{"formula": "Cd4ZnTe5", "sg": "I-4", "case": "(312) surface", "xc": "band alignment in G0W0 (on r2SCAN's bands)", "ionisation energy by G0W0 at the most stable face [eV]": 6.29, "electron affinity by G0W0 [eV]": 4.39}
{"formula": "tetragonal Ta8Ir (411) surface", "sg": "I4/mmm", "xc": "r²SCAN", "surface energy [J/m2]": 2.88}
{"formula": "tetragonal Sr2CrMoO6", "sg": "I4/m", "xc": "r²SCAN", "net magnetic moment [μB/atom]": 0.20}
{"formula": "RbLiS", "sg": "P4/nmm", "xc": "r2SCAN+rVV10", "shear modulus [GPa]": 17, "Young's modulus [GPa]": 43}
{"formula": "tetragonal Cu5Au4 (301) surface", "sg": "I4/mmm", "xc": "r²SCAN", "surface energy [J/m2]": 1.16}
{"formula": "tetragonal SrZnBi2 (114) surface", "sg": "I4/mmm", "xc": "r2SCAN+rVV10", "surface energy [J/m2]": 0.67}
{"formula": "monoclinic Ti3SnO8", "sg": "P2", "xc": "r²SCAN", "remark": "without LO-TO splitting", "highest zone-center phonon frequency [cm-1]": 805}
{"formula": "tetragonal Hf5TaGe4 (100) surface", "sg": "P4/m", "xc": "r²SCAN", "work function [eV]": 3.72}
{"formula": "melilite-type Y2Be2GeO7", "xc": "r²SCAN", "density [g/cm³]": 4.82, "energy above competing phases [meV/atom]": -18, "cohesive energy [eV/atom]": 6.40}
{"formula": "tetragonal MnAl3", "sg": "I4/mmm", "xc": "r²SCAN", "spin polarisation of the current, negative for the minority spin [%]": 0.00, "lowest plasma frequency of any direction [eV]": 3.36, "highest plasma frequency of any direction [eV]": 4.27, "resistivity times mean free path [10⁻¹⁶ Ω m²]": 15.8, "resistivity times mean free path, along the best axis [10⁻¹⁶ Ω m²]": 14.0, "resistivity times mean free path, along the worst axis [10⁻¹⁶ Ω m²]": 21.1}
{"formula": "tetragonal Li2BaBi2", "sg": "P4/nmm", "xc": "r²SCAN", "volume [Å³/atom]": 28.4}
{"formula": "orthorhombic ZnBe2S3", "sg": "Fdd2", "xc": "r2SCAN+rVV10", "volume [Å³/atom]": 15.9}